Calculated properties

crystal & space group & system & observed & functional & result \\
\hline
half-Heusler ScPdSb & F$\bar{4}$3m, #216 & (110) face, slab thickness = 6.7 Å & - & SevenNet-0 (machine-learned potential) & surface energy σ 1.0 J/m2 \\
Si2GeSn & R3m & - & - & DFT-LDA & computed highest occupied to lowest unoccupied eigenvalue gap 0.134 eV \\
C$_{4}$As$_{3}$PTe$_{2}$ & - & 2D sheet & - & DFT (PBE) & average DOS within approximately ±0.4 eV of the Fermi level 0.232 states/eV per atom \\
Sc$_{4}$AlInN$_{6}$ & C2/m, #12 & (010) face, slab thickness = 4.7 Å & - & DFT-LDA & electron work function 3.6 eV \\
AgCu$_{2}$Sn & Cmcm, #63 & (001) face, slab thickness = 11.0 Å & - & DFT (PBEsol) & surface energy σ 1.0 J/m2 \\
Na$_{2}$Au$_{2}$TeSe & Amm2, #38 & (010) face, slab thickness = 9.3 Å & - & DFT (PBEsol) & conduction band minimum below the vacuum level 3.2 eV \\
Al$_{5}$P$_{2}$As$_{3}$ & Imm2, #44 & (100) face, slab thickness = 4.0 Å & - & DFT (PBEsol) & ionization energy 5.8 eV \\
rutile SnO$_{2}$ & - & (001) face, slab thickness = 4.8 Å & bulk SnO2 (tetragonal, P42/mnm): band gap 3.6 eV & HSE06@PBE & computed minimum direct band gap 2.319 eV \\
Al4P3Sb & R3m & - & - & DFT (PBEsol) & average volume per atom 22 Å^3/atom \\
MgHgS$_{2}$ & R3m, #160 & Ga-for-Mg substitution (Ga$_{Mg}$), 1 in every 7 substituted & - & DFT-LDA & cell length a 4.078 angstrom; volume change per atom 0.557 % \\
SrGa$_{2}$Al$_{2}$ & C2/m, #12 & La-for-Sr substitution (La$_{Sr}$), x_La = 16.7% & - & DFT (PBEsol) & cell length a 11.71 angstrom; b lattice parameter 4.429 angstrom; cell length c 8.754 angstrom; mean dopant–neighbour distance over the 16 closest atoms 3.412 angstrom; volume change per atom -0.811 % \\
Bi$_{4}$Se$_{3}$Te$_{3}$ & Pm, #6 & neutral Bi vacancy (V$_{Bi}$) (site 3 of 8), relative to the pure elements, supercell of 40 atoms & - & MACE-MPA-0+D3(BJ) (machine-learned potential) & defect formation energy 2.2 eV \\